DFT results

HNMe2 adsorbed on θ-TaN(0001), with a full layer of NH in the places of the next N, 1.12 intact molecules per nm² by r²SCAN+rVV10 (remark: an idealized termination) → deformation energy of the surface 0.03 eV, deformation energy of the adsorbate 0.00 eV, interaction energy of the deformed adsorbate and surface -0.46 eV, nonlocal dispersion term of the adsorption energy -0.27 eV
vacancy-compensated La-doped Pca2₁ Hf0.5Zr0.5O2, La on 6.25% of cation sites and vacancies on 1.56% of O sites, Hf15Zr15La2O63 SQS (one configuration), (111) film strained biaxially by +2%, collective polarization reversal, anions crossing the cation planes, Pbcm-mediated by r²SCAN+rVV10 (remark: not checked against measurements) → switching barrier 145.6 meV per formula unit, energy of the reversed state relative to the start, with the dopants left in place 0.1 meV per formula unit, spontaneous polarization (half the charge switched along c) 68.9 μC/cm², spontaneous polarization (normal to the film) 39.1 μC/cm²
two-atom system of uncharged Be and Zr in free space, state: lowest found, energy reference: free atoms by scalar-relativistic r²SCAN (remark: not checked against measurements) → interaction energy (0.1 Å apart) 10963.0 eV, interaction energy (0.125 Å apart) 7564.2 eV, interaction energy (0.15 Å apart) 5465.0 eV, interaction energy (0.2 Å apart) 3174.0 eV, interaction energy (0.25 Å apart) 2056.2 eV, interaction energy (0.3 Å apart) 1416.7 eV
gas-phase abstraction Rh(C2H4)2(acac) + OH → Rh(CH3C(O)CHC(CH2)O)(C2H4)2 + H2O, acac: acetylacetonate by ωB97M-V//ωB97X-D3(BJ) (remark: this method missed its lab check on activation energies) → activation enthalpy at 298 K (from separated reactants, doublet path) 2.0 kJ/mol